Computed values

Crystal; Symmetry; Theory; Result
Sr2Mg6Zn; C2/m, monoclinic; DFT-r2SCAN; E_form -0.04 eV atom⁻¹
Zr3Mn2; C2/c, monoclinic; DFT-r2SCAN; "average net Bader charge per Zr atom 0.77 e; average net Bader charge per Mn atom -1.15 e"
YCuAl3; Pnma, orthorhombic; DFT-r2SCAN; "bare conduction-electron plasma energy Ep 3.62 eV; minimum unscreened plasma energy over polarizations 2.47 eV; lowest-energy plasmon 14.93 eV; percentage of solar radiation absorbed by an opaque slab 39 %; daylight transmittance of a 10 nm film 15 %; hyperbolic bandwidth 0.00 eV"
tungsten(VI) oxide; P2_12_12_1, orthorhombic; DFT-r2SCAN; "average Bader volume per W atom 9.0 Å^3; average Bader volume per O atom 14.5 Å^3"
Ba6AmO8; Fm-3m; DFT-r2SCAN; magnetic moment per atom 0.33 μB per atom
C14H14CdO8; P-1, triclinic; r²SCAN+rVV10; E_form -0.51 eV atom⁻¹
PuP2H8Cl6; Fm-3m, cubic; r²SCAN+rVV10; E_form -0.86 eV atom⁻¹
MoMn2Ir; Imm2; DFT-r2SCAN; E_form -0.17 eV atom⁻¹
Y5Ni2Pt; I4/mcm, tetragonal; DFT-r2SCAN; E_form -0.53 eV atom⁻¹
Cu6MgOF11; P1; r²SCAN+U; V/N 11.5 A^3/atom
K2PaUS6; P4/mmm; r²SCAN+rVV10 shifted to the HSE06 gap; "theoretical excess of the optical onset over the energy gap 0.01 eV; direct absorption onset at α = 10 μm⁻¹ 1.87 eV; direct-transition absorption coefficient α(589 nm) 20 per μm; theoretical maximum power conversion efficiency of a 0.5 μm thick solar cell from direct absorption 28.6 %"
Ir5Ga6; Immm, orthorhombic; DFT-r2SCAN; "abs. cross section per particle volume (small sphere in water, 400–700 nm) 16 μm²/μm³; abs. cross section per particle volume (small sphere in water, 700–1350 nm) 5.9 μm²/μm³"
CaLa2CrO6; P-1, triclinic; r²SCAN+U shifted to the HSE06 gap; "RI at 589 nm (vibration direction 37° from b) 2.10; refractive index at 589 nm in a direction 6° from the a axis 2.23; n(589 nm) at 43° from c 2.27"
Ba2MnPd4As3; P-4m2; DFT-r2SCAN; "log-log slope of magnetic moment versus volume 0.21; bulk modulus B 84.3 GPa"
Li2Pb3Cl8; C2/m, monoclinic; r²SCAN + spin-orbit coupling; "magnitude of the valence-band spin splitting 0.00 meV; valence-band spin-splitting coefficient α 0.00 eV Å; conduction-band spin splitting 0.00 meV; CB spin-splitting coefficient α 0.00 eV Å"
Fr2RbMoF6; Fm-3m, cubic; r²SCAN+U; spontaneous magnetization 0.16 T